amorphous In-Zn-O with In:Zn = 1:5, Zn atom (bonded to 4 O; 2.50 Å from the defect) at interstitial H (charge -1; as a hydroxyl; nearest metals Zn at 2.3 Å, Zn at 2.5 Å, Zn at 2.5 Å, Zn at 2.5 Å and In at 2.8 Å) | LAK on r²SCAN geometries (remark: such values missed their lab check; a learned potential made the glass; it may ionize in a larger cell; metals trap two of the electrons, and in HSE06 such forms are almost never as stable as charge +1; includes a lasting rearrangement of the glass; the sign means little, as η is near 1) | C_Q(⁶⁷Zn): 21.8 MHz
amorphous Ga-Zn-O with Ga:Zn = 1:1, Zn atom (with a share of the trapped electrons; neighbours O at 1.95, 1.96 and 2.50 Å; nearest metal Ga at 2.34 Å; 2.27 Å from the defect) at interstitial H (charge -1; as a hydroxyl; nearest metals Zn at 2.2 Å, Zn at 2.3 Å, Zn at 2.4 Å, Zn at 2.5 Å and Zn at 2.8 Å) | r²SCAN (remark: such values missed their lab check; a learned potential made the glass; metals trap two of the electrons; includes a lasting rearrangement of the glass) | C_Q(⁶⁷Zn): 43.2 MHz | asymmetry parameter of the nuclear quadrupole interaction: 0.47
amorphous Ga-Zn-O with Ga:Zn = 1:5, Zn atom (bonded to 3 O; to 4 O without the defect; 1.49 Å from the defect) at an O vacancy (charge 0; the missing O was bonded to 1 Ga and 2 Zn; nearest metals Ga at 1.5 Å, Zn at 1.5 Å, Zn at 1.8 Å, Ga at 3.1 Å and Zn at 3.2 Å) | HSE06 on r²SCAN geometries (remark: such values missed their lab check; a learned potential made the glass) | C_Q(⁶⁷Zn): 7.3 MHz
amorphous In-Zn oxide (In:Zn = 2:1), Zn atom (bonded to 4 O; 2.59 Å from the defect) at interstitial H (charge -1; as a hydroxyl; nearest metals Zn at 2.5 Å, Zn at 2.6 Å, Zn at 2.6 Å, In at 2.7 Å and In at 2.8 Å) | LAK on r²SCAN geometries (remark: such values missed their lab check; a learned potential made the glass; it may ionize in a larger cell; metals trap two of the electrons, and in HSE06 such forms are almost never as stable as charge +1) | C_Q(⁶⁷Zn): 35.2 MHz
a-In–Ga–Zn–O with cation ratio In:Ga:Zn = 2:1:3, Zn atom (bonded to 4 O; 2.44 Å from the defect) at an O vacancy holding two H (charge +2; as one H on metal and a hydroxyl; the missing O was bonded to 4 In; nearest metals In at 2.2 Å, In at 2.2 Å, In at 2.5 Å, Zn at 3.0 Å and In at 3.1 Å) | LAK on r²SCAN geometries (remark: such values missed their lab check; a learned potential made the glass; includes a lasting rearrangement of the glass) | C_Q(⁶⁷Zn): -21.7 MHz
amorphous In-Zn oxide (In:Zn = 1:3), Zn atom (bonded to 4 O; 3.96 Å from the defect) at an O vacancy (charge +2; the missing O was bonded to 2 In and 1 Zn; nearest metals In at 2.4 Å, In at 2.4 Å, Zn at 2.7 Å, Zn at 3.0 Å and Zn at 3.4 Å) | LAK on r²SCAN geometries (remark: such values missed their lab check; a learned potential made the glass) | C_Q(⁶⁷Zn): -21.5 MHz
a-In–Ga–Zn–O with cation ratio In:Ga:Zn = 1:2:1, Zn atom (bonded to 5 O at 1.96 to 2.33 Å), defect-free, quenched sample 6 | r²SCAN (remark: such values missed their lab check; a learned potential made the glass) | C_Q(⁶⁷Zn): 9.7 MHz | asymmetry parameter of the nuclear quadrupole interaction: 0.21
a-In–Ga–Zn–O with cation ratio In:Ga:Zn = 1:3:2, Zn atom (bonded to 4 O; to 5 O without the defect; 2.30 Å from the defect) at an O vacancy (charge +2; the missing O was bonded to 1 In, 1 Ga and 2 Zn; nearest metals Ga at 1.9 Å, Zn at 2.3 Å, Zn at 2.3 Å, In at 2.8 Å and Zn at 3.4 Å) | HSE06 on r²SCAN geometries (remark: such values missed their lab check; a learned potential made the glass; the sign means little, as η is near 1) | C_Q(⁶⁷Zn): -26.2 MHz
a-In–Ga–Zn–O with cation ratio In:Ga:Zn = 2:1:2, Zn atom (bonded to 3 O; to 4 O without the defect; 1.68 Å from the defect) at an O vacancy with one H 3.5 Å away (charge -1; as H on metal; the missing O was bonded to 1 In, 1 Ga and 1 Zn; the metals nearest to the vacant site are Zn at 1.7 Å, In at 1.9 Å, In at 2.4 Å, Zn at 3.3 Å and In at 3.4 Å) | r²SCAN (remark: such values missed their lab check; a learned potential made the glass; it may ionize in a larger cell; metals trap two of the electrons, and in HSE06 such forms are almost never as stable as charge +1) | C_Q(⁶⁷Zn): -21.1 MHz | asymmetry parameter of the nuclear quadrupole interaction: 0.25
a-In–Ga–Zn–O with cation ratio In:Ga:Zn = 5:1:3, Zn atom (bonded to 4 O; 2.63 Å from the defect) at interstitial H (charge -1; as H on metal; nearest metals In at 2.0 Å, In at 2.0 Å, Zn at 2.6 Å, Zn at 3.0 Å and Ga at 3.2 Å) | LAK on r²SCAN geometries (remark: such values missed their lab check; a learned potential made the glass; usually not the lowest form at this charge) | C_Q(⁶⁷Zn): 14.9 MHz
amorphous InGaZnO<sub>4</sub> with a low mass density of 4.75 g cm⁻³, Zn atom (neighbours O at 2.00, 2.00, 2.04 and 2.18 Å; H at 1.88 Å; nearest metal In at 3.14 Å; 1.88 Å from the defect) at two interstitial H from a split H2 (charge 0; as one H on metal and a hydroxyl; the metals nearest to either H are Zn at 1.9 Å, In at 1.9 Å, Ga at 2.4 Å, In at 2.5 Å and Zn at 3.2 Å) | LAK on r²SCAN geometries (remark: such values missed their lab check; a learned potential made the glass) | C_Q(⁶⁷Zn): 12.5 MHz | asymmetry parameter of the nuclear quadrupole interaction: 0.62
a-In–Ga–Zn–O with cation ratio In:Ga:Zn = 1:3:6, Zn atom (bonded to 3 O; 3.34 Å from the defect) at an O vacancy with one H 2.9 Å away (charge -1; as H on metal; the missing O was bonded to 1 Ga and 2 Zn; the metals nearest to the vacant site are Ga at 1.5 Å, Zn at 1.7 Å, Zn at 1.8 Å, Zn at 2.7 Å and Ga at 3.3 Å) | HSE06 on r²SCAN geometries (remark: such values missed their lab check; a learned potential made the glass; metals trap two of the electrons, and in HSE06 such forms are almost never as stable as charge +1) | C_Q(⁶⁷Zn): 56.9 MHz
a-In–Ga–Zn–O with cation ratio In:Ga:Zn = 1:1:4, Zn atom (bonded to 5 O; to 4 O without the defect; 2.46 Å from the defect) at interstitial H (charge -1; as a hydroxyl; nearest metals Zn at 2.5 Å, Zn at 2.5 Å, In at 2.7 Å, Zn at 2.7 Å and Zn at 2.8 Å) | LAK on r²SCAN geometries (remark: such values missed their lab check; a learned potential made the glass; metals trap two of the electrons, and in HSE06 such forms are almost never as stable as charge +1; includes a lasting rearrangement of the glass) | C_Q(⁶⁷Zn): 5.5 MHz
amorphous Ga-Zn-O with Ga:Zn = 5:1, Zn atom (bonded to 4 O; to 6 O without the defect; 2.51 Å from the defect) at an O vacancy (charge +2; the missing O was bonded to 2 Ga and 2 Zn; nearest metals Ga at 2.2 Å, Ga at 2.4 Å, Zn at 2.5 Å, Zn at 2.8 Å and Ga at 3.4 Å) | LAK on r²SCAN geometries (remark: such values missed their lab check; a learned potential made the glass) | C_Q(⁶⁷Zn): -29.4 MHz
amorphous Ga-Zn-O with Ga:Zn = 1:2, Zn atom (bonded to 4 O; to 5 O without the defect; 2.27 Å from the defect) at an O vacancy holding one H (charge +1; as H on metal; the missing O was bonded to 1 Ga and 3 Zn; nearest metals Zn at 1.7 Å, Zn at 2.3 Å, Zn at 2.5 Å, Zn at 2.6 Å and Ga at 3.3 Å) | r²SCAN (remark: such values missed their lab check; a learned potential made the glass; includes a lasting rearrangement of the glass) | C_Q(⁶⁷Zn): 16.7 MHz | asymmetry parameter of the nuclear quadrupole interaction: 0.43
a-In–Ga–Zn–O with cation ratio In:Ga:Zn = 5:1:6, Zn atom (bonded to 4 O; 3.99 Å from the defect) at interstitial H (charge +1; as a hydroxyl; nearest metals Ga at 2.6 Å, In at 2.7 Å, In at 2.8 Å, In at 2.9 Å and Zn at 3.3 Å) | LAK on r²SCAN geometries (remark: such values missed their lab check; a learned potential made the glass) | C_Q(⁶⁷Zn): 28.2 MHz